tetragonal Ca₂Au₃As₄ (P4mm)
functional: LDA
formation enthalpy: -0.48 eV/atom

rhombohedral Nb₂CSe₂ (R3̄m), same cell size and shape as Nb₂CS₂
functional: rev-vdW-DF2
electronic density of states near the Fermi level (within about 0.2 eV): 0.241 states/eV per atom

tetragonal ordered Ba₀.₂₅Sr₀.₇₅ZrO₃ (P4̄2m), (001) in-plane biaxial strain of +1%
functional: PBE0
calculated direct band gap: 5.822 eV

orthorhombic CuMoO₄ (Cmcm), under uniaxial strain of +2.4% in the [100] direction
functional: evGW0@r²SCAN
calculated E_gap: 4.04 eV

rhombohedral Y₂CS (R3̄m)
functional: PET-MAD-S 1.6 (machine-learned potential)
C44: 81.11 GPa
VRH Poisson's ratio: 0.191
longitudinal wave velocity of the polycrystalline aggregate: 6.463 km s⁻¹
polycrystalline transverse sound velocity: 3.994 km s⁻¹
ΘD (elastic): 490.3 K

monoclinic Ba₄MgCr₅O₁₅ (P2/m)
functional: r2SCAN
total magnetic moment per atom: 0.40 Bohr magnetons per atom

rhombohedral graphite (C) (R-3m), +1% uniaxial strain along [0001]
functional: TASK
spectral reflectance at 589 nm: 25.86 %
n at 589 nm: 2.421
extinction coefficient κ (λ = 589 nm): 1.166
n at 193 nm: 0.814
extinction coefficient κ (λ = 193 nm): 0.892
expt.: unstrained C (diamond, Fd-3m): refractive index = 2.417 (visible light)

tetragonal Pd₈Al (I4/mmm)
functional: SCAN+rVV10
electronic density of states near the Fermi level (within about 0.2 eV): 1.040 states/eV per atom

Ti5Mo (P-3m1)
functional: PBEsol
formation enthalpy: 0.01 eV/atom

Ca2SnSiP4 (I-4), on the lattice of Cd2SnSiP4
functional: SOGGA11
average electron effective mass: 0.70 m_e

tetragonal Ta₃VO₈ (I4̄2m)
functional: PBEsol
electronic density of states near the Fermi level (within about 0.4 eV): 0.426 states/eV per atom
spin polarisation near the Fermi level: 70.56 %
highest spin magnetic moment among all atomic sites: 1.995 μ_B

trigonal ordered Cr₃Sn₀.₅Si₀.₅ (P3)
functional: HSEsol
electronic density of states near the Fermi level (within about 0.4 eV): 0.555 states/eV per atom